Q: What does r2SCAN+rVV10 with HSE06 band edges give for hexagonal manganese telluride (10-10) on a tetragonal CdZnTe2(001) [zincblende (100)] substrate?
A: The ΔEv (MnTe relative to CdZnTe2) is -0.791 eV and the ΔEc (MnTe relative to CdZnTe2) is -1.26 eV.

Q: What does HSE06 with r2SCAN's spin-orbit shift give for a tungsten disulfide/PtTeS heterobilayer?
A: The computed band gap of PtTeS is 1.23 eV and the computed band gap of WS2 is 2.04 eV.

Task: estimate the r2SCAN+rVV10 result for tetragonal tantalum dioxide (110) on cubic LaRu2(111).
Answer: work of separation (WoS) 2.20 J m⁻², d_min (film–substrate) 2.15 angstrom and contact potential difference V_CPD 0.832 eV

Q: What does r2SCAN+rVV10 give for Pm-3m Ni3Si(100) on Pbcn MgNb2O6(010), fit 2 (remark: this method failed a lab check: work of separation)?
A: The work of separation (WoS) is 1.78 J m⁻².

Task: estimate the r2SCAN+rVV10 with HSE06 band edges result for orthorhombic calcium metaniobate (010) on a silicon carbide (110) [F-43m] substrate.
Answer: ΔEv (CaNb2O6 relative to SiC) -2.99 eV and ΔEc (CaNb2O6 relative to SiC) 0.0745 eV

Task: estimate the r2SCAN+rVV10 with HSE06 band edges result for rhombohedral germanium telluride (11-20) on a trigonal silica(01-11) substrate, lattice match 3.
Answer: ΔEv (GeTe relative to SiO2) 4.49 eV and ΔEc (GeTe relative to SiO2) -2.67 eV

Task: estimate the r2SCAN+rVV10 result for cubic HoMg(110) on trigonal BaMg2Bi2(0001) (remark: this method failed a lab check: work of separation).
Answer: work of separation (WoS) 1.21 J m⁻²

Q: What does r2SCAN+rVV10 with HSE06 band edges give for rhombohedral iron borate (10-14) on an orthorhombic germanium monosulfide (100) substrate?
A: The ΔEv (FeBO3 relative to GeS) is -2.51 eV and the ΔEc (FeBO3 relative to GeS) is -0.464 eV.

Task: estimate the r2SCAN result for the interface between WZr and a-Al2O3 (remark: a learned potential made the glass).
Answer: vacuum work function of the separated metal slab 3.32 eV and work per unit area to separate the interface without relaxation 3.36 J m⁻²

Task: estimate the r2SCAN+rVV10 with HSE06 band edges result for cubic gadolinium stannate (110) on a cubic lead selenide (110) substrate (remark: 4f levels left out).
Answer: ΔEv (Gd2Sn2O7 relative to PbSe) -2.52 eV and ΔEc (Gd2Sn2O7 relative to PbSe) 1.72 eV

Q: What does r2SCAN+rVV10 give for hexagonal nickel nitride (0001) on cubic gold(110), lattice match 4?
A: The work of separation (WoS) is 3.09 J m⁻², the d_min (film–substrate) is 2.44 angstrom and the contact potential difference V_CPD is 0.273 eV.

Task: estimate the HSE06 + spin-orbit coupling result for an In0.875Al0.125As/In0.875Al0.125P heterostructure, coherently strained to (110)-oriented AlAs0.25Sb0.75.
Answer: ΔEc (In0.875Al0.125P relative to In0.875Al0.125As) 0.231 eV, ΔEv (In0.875Al0.125As relative to In0.875Al0.125P) 0.280 eV, computed band gap of In0.875Al0.125As 0.554 eV and computed band gap of In0.875Al0.125P 1.06 eV

Q: What does r2SCAN+rVV10 give for tungsten(100) [Pm-3n] on tetragonal bismuth oxyfluoride (001) (remark: this method failed a lab check: work of separation)?
A: The work of separation (WoS) is 1.49 J m⁻².

Task: estimate the r2SCAN+rVV10 with HSE06 band edges result for a film of cubic gold(100) on cubic rubidium calcium fluoride (100) (remark: this method failed a lab check: a barrier's change between two metals on one substrate).
Answer: Schottky barrier to the conduction band 4.76 eV and Schottky barrier to the valence band 3.95 eV

Task: estimate the r2SCAN result for In3Se4Tl (space group I422, #97).
Answer: average volume per atom 28.6 Å³ per atom

Q: What does r2SCAN+rVV10 with HSE06 band edges give for orthorhombic beryllium aluminate (101) on a cubic magnesium aluminate (111) substrate?
A: The ΔEv (BeAl2O4 relative to MgAl2O4) is -0.113 eV and the ΔEc (BeAl2O4 relative to MgAl2O4) is 1.02 eV.